Formula; Space group; System; Method; Remark; Result; expt.
Pt2MnGa; Fm-3m; -; PET-OMat-S (machine-learned potential); doubtful: the cell is unstable against strain in DFT; "c11 90.29 GPa; c12 202.5 GPa; c44 65.95 GPa"; -
MgGeSi2As4; I-4; -; PET-OMat-S (machine-learned potential); -; "c11 86.15 GPa; c12 49.91 GPa; c13 39.80 GPa; c33 42.13 GPa; c44 15.04 GPa"; -
YTlTe2; I4/mcm; same cell size and shape as ScTlTe2; PBEsol; -; "c11 35.27 GPa; c12 8.16 GPa; c13 18.79 GPa; c33 84.57 GPa; c44 -35.38 GPa"; -
LiNaO2; P4/mmm; -; MACE-MPA-0 (machine-learned potential); doubtful: the cell is unstable against strain in DFT; "c11 59.75 GPa; c12 69.22 GPa; c13 14.79 GPa; c33 113.6 GPa; c44 -7.59 GPa"; -
BaMgF2Cl2; R-3m; -; PET-MAD-S 1.6 (machine-learned potential); -; "c11 6.18 GPa; c12 49.87 GPa; c13 6.93 GPa; c33 7.99 GPa; c44 6.50 GPa"; -
Cs2AgScCl6; P-3m1; -; PET-OMat-S (machine-learned potential); -; "c11 19.26 GPa; c12 6.55 GPa; c13 2.84 GPa; c33 25.73 GPa; c44 0.27 GPa"; -
Ni7AuIn4; P-6m2; -; MACE-MPA-0 (machine-learned potential); -; "c11 125.3 GPa; c12 225.5 GPa; c13 50.91 GPa; c33 237.8 GPa; c44 10.81 GPa"; -
WSe3; P4/nmm; -; PBEsol; -; "c11 71.90 GPa; c12 48.46 GPa; c13 6.15 GPa; c33 11.12 GPa; c44 -1.88 GPa"; -
CeTi2Sn2Sb; P4mm; -; MACE-MPA-0 (machine-learned potential); -; "c11 82.01 GPa; c12 59.54 GPa; c13 30.42 GPa; c33 68.61 GPa; c44 -53.73 GPa"; -
body-centered tetragonal In; -; -; PET-OMat-S (machine-learned potential); -; "c11 55.72 GPa; c12 17.97 GPa; c13 31.09 GPa; c33 48.54 GPa; c44 22.05 GPa"; C11 = 45.35 GPa (bct, single crystal, 300 K), C12 = 39.5 GPa (single crystal, 293 K), C13 = 40.5 GPa (single crystal, 293 K), C33 = 44.4 GPa (single crystal, 293 K), C44 = 6.55 GPa (single crystal, 293 K)
body-centered cubic As; -; -; CHGNet 0.3.0 (machine-learned potential); -; "c11 49.02 GPa; c12 30.99 GPa; c44 -10.45 GPa"; -
TiPtAl2; Fm-3m; same cell size and shape as TiNiAl2; EAM (force field); -; "c11 71.25 GPa; c12 122.1 GPa; c44 46.73 GPa"; -
FeRuNi2; Fm-3m; -; MACE-MPA-0 (machine-learned potential); not the ground state; "c11 145.6 GPa; c12 221.9 GPa; c44 111.7 GPa"; -
S; P3121; -; CHGNet 0.3.0 (machine-learned potential); -; "c11 2.86 GPa; c12 2.53 GPa; c13 2.50 GPa; c33 26.74 GPa; c44 -0.16 GPa"; -
PdCd3; Pm-3m; -; PET-OMat-S (machine-learned potential); -; "c11 78.75 GPa; c12 80.31 GPa; c44 31.08 GPa"; -
HfNbCr2Mo4; P4/mmm; -; SevenNet-0 (machine-learned potential); -; "c11 189.6 GPa; c12 167.7 GPa; c13 151.1 GPa; c33 210.5 GPa; c44 -10.25 GPa"; -
CdZrN2; R-3m; -; MACE-MPA-0 (machine-learned potential); -; "c11 312.3 GPa; c12 137.1 GPa; c13 103.1 GPa; c33 214.4 GPa; c44 2.34 GPa"; -
AgI; Pm-3m; -; PBEsol; doubtful: the cell is unstable against strain in DFT; "c11 83.40 GPa; c12 25.44 GPa; c44 -22.38 GPa"; -
CuIn; Pm-3m; -; MACE-MPA-0 (machine-learned potential); -; "c11 75.27 GPa; c12 79.86 GPa; c44 12.09 GPa"; -
SrRu2TiO6; P4/mmm; -; CHGNet 0.3.0 (machine-learned potential); -; "c11 344.0 GPa; c12 146.3 GPa; c13 159.5 GPa; c33 480.2 GPa; c44 -72.72 GPa"; -
LiBiO2; R-3m; -; PBE; doubtful: the cell is unstable against strain in DFT; "c11 140.9 GPa; c12 69.53 GPa; c13 34.27 GPa; c33 95.70 GPa; c44 15.84 GPa"; -
Mn3Pt3SbP2; P-6; -; MACE-MPA-0 (machine-learned potential); -; "c11 163.8 GPa; c12 118.3 GPa; c13 73.49 GPa; c33 130.6 GPa; c44 -16.78 GPa"; -
PtCd2Zn; P4/mmm; -; SevenNet-l3i5 (machine-learned potential); -; "c11 95.45 GPa; c12 105.5 GPa; c13 94.46 GPa; c33 167.5 GPa; c44 25.85 GPa"; -
Au2O; Pn-3m; -; LDA; -; "c11 133.6 GPa; c12 130.5 GPa; c44 -0.71 GPa"; -
NbGe2Sb; R3m; -; MACE-MPA-0 (machine-learned potential); -; "c11 83.05 GPa; c12 40.82 GPa; c13 45.57 GPa; c33 44.31 GPa; c44 -1.59 GPa"; -
ZnBiAlS4; I-4; -; PET-MAD-S 1.6+D3(BJ) (machine-learned potential); -; "c11 56.00 GPa; c12 47.54 GPa; c13 28.69 GPa; c33 54.59 GPa; c44 -27.84 GPa"; -
PbZn2PBi; P4mm; -; PET-OMAD-S (machine-learned potential); -; "c11 47.49 GPa; c12 27.99 GPa; c13 39.75 GPa; c33 67.89 GPa; c44 -7.90 GPa"; -
Ga2AlN2Sb; P3m1; -; PBEsol; doubtful: the cell is unstable against strain in DFT; "c11 204.1 GPa; c12 91.72 GPa; c13 15.46 GPa; c33 61.00 GPa; c44 -33.24 GPa"; -
W4CoAg; R-3m; -; PET-OMat-S (machine-learned potential); -; "c11 340.1 GPa; c12 196.4 GPa; c13 122.7 GPa; c33 350.8 GPa; c44 10.39 GPa"; -
LiBSe2; P3m1; -; LDA; -; "c11 78.94 GPa; c12 72.33 GPa; c13 20.80 GPa; c33 104.1 GPa; c44 8.53 GPa"; -
HfMo2Si2; I4/mmm; -; PET-OMat-S (machine-learned potential); -; "c11 153.3 GPa; c12 237.6 GPa; c13 147.8 GPa; c33 324.6 GPa; c44 46.43 GPa"; -
MoPtMn2; F-43m; -; MACE-MPA-0 (machine-learned potential); -; "c11 104.4 GPa; c12 179.5 GPa; c44 95.67 GPa"; -